First-principles data

breaking of the Hf-O bond in a cluster model of HfO2, Hf(OH)3-OHf(OH)3, on reaction with HF2⁻ in the aqueous phase, with 2 extra explicit water molecules and 1 M etchant, route where the new group first attaches to the metal by ωB97M-V/SMD//B3LYP-D4 (remark: this method missed its lab check; the metal has fewer neighbors than in many solids, so may react far more easily than its film; the metal may hold too few waters; ωB97M-V's barriers on metals are below measured ones; forms with a further bridge, which can be much lower, were left out) -> free energy of activation ΔG_act (25 °C, max. rise from reactants or any prior minimum) 63.2 kJ/mol, lg(k/s⁻¹) per bond from Eyring theory at 25 °C and c(etchant) = 1 mol/L 1.7
hydroxylated α-cristobalite SiO2(101) (single silanols, 4.9 OH/nm²), band of the O-H stretch of OH bonded to Si (3 modes per cell) at the reacting site before the step O-H* + SiMe3Cl → O-SiMe2Cl* + CH4, lateral cell size 1.6 nm² by rev-vdW-DF2 (remark: not checked against measurements) -> out-of-plane IR intensity per cell 8.3 km/mol
polar o-ZrO2 with 18.8% of the cations replaced by Gd and 4.69% of the O sites left vacant as compensation, σ = 0, Zr26Gd6O61 SQS (one configuration), monodomain, direction 1 = longest axis, direction 3 = +P defined from the fluorite structure by HSE (remark: not checked against measurements; the polar phase is strongly distorted; a more distorted form of the stress-free polar phase is lower; linear only in small strains; functionals disagree widely) -> d33 -0.2 pm/V, film piezoelectric modulus d33,f under substrate clamping, along c -0.49 pm/V
Si-Br bond scission by HF in the halogen-etched Si model cluster SiH2(SiH3)-Br in water, with 3 extra explicit water molecules and 1 M etchant, via an associative route by r2SCAN-D4/SMD//B3LYP-D4 (remark: this method missed its lab check) -> ΔG(separated reactants → reactant complex) at 25 °C 30.4 kJ/mol, Gibbs energy of the addition intermediate at 25 °C measured from the isolated reactants 1.4 kJ/mol, G(product complex) − G(separated reactants) at 25 °C -20.7 kJ/mol
MnP-type NiSi, tin–vacancy pair moving on the nickel sublattice, path: the lowest for long-range travel along one line by GGA-PBEsol (remark: a rival form or path lies close; not checked against measurements) -> ΔVm (> 0 if the migration barrier rises under compression) 3.6 Å3, strain derivative of the migration barrier for biaxial strain in the (001) plane (tensile positive) -159 meV/%, strain coefficient of the migration energy under uniaxial tension along [100] -88 meV/%
MoO(NH2)Cl2 on Mo/N-terminated β-Mo2N(001) by rev-vdW-DF2 -> N–H bond length in the adsorbate 1.02 Å, Mo–O bond length in the adsorbate 1.82 Å
monoclinic HfO2, v_O–F_O pair, charge 0, spin 1/2, on the O site with 4 Hf at a mean 2.20 Å and the O site with 3 Hf at a mean 2.08 Å, about C1 symmetry, nucleus: Hf with 6 O at 2.08 to 2.23 Å, 3.28 Å from the atom with the most spin by PBEsol on HSE06 geometries -> Voronoi spin population of the atom 0.150 electrons
TiO2 in the rutile structure with Gd on 1 of the Ti sites and F on 1 of the O sites in 8 formula units, lowest-energy ordering found, stress-free lattice, symmetry P1, ideal rutile axes chosen so that a ≤ b, single domain, mechanically clamped response at 0 K by DFT-LDA (remark: the same calculation in r2SCAN+rVV10 missed its lab check; the cell is polar, so this may be a frozen ferroelectric's response; undoped rutile TiO2 comes out much too soft) -> average total (electronic + ionic) dielectric constant 65.3, total (electronic + ionic) dielectric constant along a 71.5, static permittivity in the b direction 57.2, static permittivity parallel to the c axis 67.2
beta-Si3N4, S_N defect, N site at Wyckoff 2c (3-fold axis), q = +1, without phonon–carrier scattering, defect density 1e20 cm⁻³, orientational average by r2SCAN + T-matrix and Boltzmann transport (remark: this method missed its lab check on dopants that give free carriers; the defect's scattering is probably a little low; this method makes the pure crystal's conductivity far too high; a defect's relative effect may be much too large) -> drop in κ_lat at room temperature 39 %
bare TiN(100), N atom (bonded to 3 C, and to Ti of the surface) of intact adsorbed NMe3, coverage 0.86 per nm² by r2SCAN ΔSCF on r2SCAN+rVV10 geometries (remark: not checked against measurements; the hole is probably overscreened in this small cell) -> core-level N 1s binding-energy shift (relative to N bonded to 3 C in gaseous NMe3, after adding the adsorbate-free surface's work function) -0.57 eV, final-state (screening) part of the N 1s shift (relative to N bonded to 3 C in gaseous NMe3, after adding the adsorbate-free surface's work function) -2.14 eV
zinc-blende Si0.5Ge0.5, Pd_Si defect, atomically ordered alloy, global-minimum geometry for each charge state q by DD-r2SCAN (remark: the same atoms are lower as another defect; the spin is unsure; not checked against measurements) -> acceptor ionization energy (0/−) 0.71 eV, pressure coefficient of the (0/-1) transition level relative to the valence band maximum 3 meV/GPa, pressure coefficient of the energy separation from the (0/-1) level up to the CBM -19 meV/GPa
sapphire (Al2O3), N_O–N_O pair, global-minimum configuration found for each charge state by HSE (remark: the supercell may bias an open shell's anisotropy; not checked against measurements) -> linear strain dependence of the formation energy under in-plane biaxial tension on (001), defect charge +1, Fermi level pinned at the valence band edge -88 meV/%, strain sensitivity of the defect formation energy under [100] uniaxial tensile stress, signed minimum over orientations (q = +1, Fermi level at VBM) -49 meV/%, max. dE_f/dε over orientations (uniaxial stress ∥ [100], tensile ε > 0, q = +1, EF = E_VBM) -8 meV/%
SiI2OH(ads) on hex. MoSi2(10-11) (Si-term.) by rev-vdW-DF2 -> q_ads (Bader) -0.54 e, Δφ on adsorption at 1.07 nm² per adsorbate -0.17 eV, highest unscaled harmonic adsorbate frequency ω_max 3529 cm^-1
W (space group Pm-3n, #223), diffusion of interstitial oxygen, O in 5-fold W coordination at the rate-determining saddle point for three-dimensional diffusion by r²SCAN (remark: rough, from a coarse k-mesh) -> defect relaxation volume 8.5 Å3
wurtzite Al0.75Sc0.25N with 16.7% Y on the cation sublattice, (0001) film, equibiaxial strain -1%, one SQS realization, cell contents Al28Sc12Y8N48 by DFT-LDA (remark: not checked against measurements) -> √(C33^D/ρ) 7.94 km s⁻¹
HfO2 on Si(001) with an interfacial SiO2 layer, Si dangling bond (backed by three Si) (charge 0; spin moment 1 μB; 0.6 Å into the Si from the Si/SiO2 interface at the channel's upper face; nearest its centre are Si at 0.0 Å, Si at 2.3 Å and Si at 2.4 Å) in a stack by PBEsol on HSE06 geometries (remark: atoms' shifts narrowly missed their lab check; one small model of the interface) -> defect-induced initial-state Si 2p CLS of a single atom at 3.7 Å from the centre of the defect 0.01 eV, defect-induced initial-state Si 2p CLS of a single atom at 3.8 Å from the centre of the defect 0.00 eV, defect-induced initial-state Si 2p CLS of a single atom at 3.9 Å from the centre of the defect 0.02 eV, defect-induced initial-state O 1s CLS of a single atom at 4.0 Å from the centre of the defect 0.01 eV, defect-induced Si 2p XPS binding energy shift in the initial-state approximation, averaged over 4 atoms located 4.1 Å from the center of the defect 0.01 eV, defect-induced initial-state O 1s CLS of a single atom at 4.1 Å from the centre of the defect 0.00 eV